hexagonal Ti3Si21N32 (P-6) by HSE06 hybrid DFT -> net spin moment 0.00 μB per atom
monoclinic Pb2As2O7 (C2) by HSE06 hybrid DFT -> theoretical energy band gap 3.59 eV
NaY7C4 (P-6m2) by r2SCAN meta-GGA -> formation energy from the elements -0.34 eV per atom
ZnBe(CN2)2 (I-42d) by HSE06 hybrid DFT -> theoretical smallest direct gap 4.80 eV
rhombohedral TlSbF6 (R-3) by r2SCAN meta-GGA -> G 9 GPa, elastic modulus 24 GPa
rhombohedral CuAl3O6 (R3) by r2SCAN meta-GGA -> ρ 4.57 g/cc, energy relative to competing phases 41 meV atom⁻¹, cohesive energy 5.77 eV per atom
(001) monoclinic SnIr2Te2S surface (P21) by r2SCAN meta-GGA (remark: on (001), next to Ir) -> ΔE‡_diss from CH4(g) (r²SCAN) 0.21 eV, Ea(CH4* dissociation, r2SCAN) 0.37 eV, r²SCAN transition state energy for dissociative chemisorption of CH4 0.21 eV, E_ads(dissociated CH4, adjacent fragments, r2SCAN) -0.04 eV
tetragonal LiAlC (P4/nmm) by r2SCAN meta-GGA -> ionisation energy of a hydrogen-like donor 43.5 meV, effective Bohr radius of a hydrogenic donor 13.1 angstrom, effective static dielectric constant seen by a point charge 12.2
monoclinic Zr3O5(SO3) (P21/c) by r2SCAN meta-GGA -> ρ 4.87 g/cc, cohesive energy 6.57 eV per atom
(102) orthorhombic Hf6N surface (Pmma) by r2SCAN meta-GGA -> γ_surf 2.12 J m⁻²
cubic Cs3YF6 (Ia-3) by r2SCAN+rVV10 -> G 7 GPa, elastic modulus 19 GPa
orthorhombic CsLaCdTe3 (Cmcm) by r2SCAN+rVV10 -> ρ 5.38 g/cc, energy relative to competing phases -21 meV atom⁻¹, cohesive energy 3.66 eV per atom; vs expt.: density 5.404 g/cm³ (orthorhombic, calculated from X-ray cell)
Ni3Ge2 (P-6m2) by r2SCAN meta-GGA -> compression modulus 175 GPa
Se5S (C2) by r2SCAN meta-GGA -> ρ 4.09 g/cc, energy relative to competing phases 18 meV atom⁻¹, cohesive energy 2.58 eV per atom
CsLiS (P4/nmm) by r2SCAN+rVV10 -> ρ 3.75 g/cc, cohesive energy 3.24 eV per atom
PbAsO2I (Cc) by HSE06+D3 -> theoretical energy band gap 2.72 eV
orthorhombic BaAg2SiSe4 (I222) by QSGW with the vertex -> quasiparticle band gap from QSGW including vertex corrections 1.69 eV, vertex-corrected QSGW direct band gap 2.07 eV; vs expt.: BaAg2SiSe4 (tetragonal, I-42m): band gap 1.83 eV
(331) monoclinic Ti6Ru6OsAl surface (C2/m) by r2SCAN meta-GGA -> γ_surf 3.05 J m⁻²
orthorhombic SmVO3 by r2SCAN+U -> G 89 GPa, elastic modulus 232 GPa
orthorhombic Nd2SmPa3O12 (Imma) by r2SCAN meta-GGA -> ρ 9.02 g/cc, energy relative to competing phases 20 meV atom⁻¹
(100) orthorhombic TlHf2S4 surface (Pnma) by r2SCAN meta-GGA -> adsorption energy of intact H2 (r²SCAN) -0.14 eV
tetragonal CuCdGaS3 (I-42d) by r2SCAN meta-GGA -> ionisation energy of a hydrogen-like donor 22.6 meV, effective Bohr radius of a hydrogenic donor 32.0 angstrom, effective static dielectric constant seen by a point charge 9.9
La4Si2AsO8Cl (P21/m) by r2SCAN+rVV10 -> volume per atom 16.0 Å^3/atom
(10-11) trigonal Ca18HfOsMo4O36 surface (P-3) by r2SCAN meta-GGA -> γ_surf 1.01 J m⁻²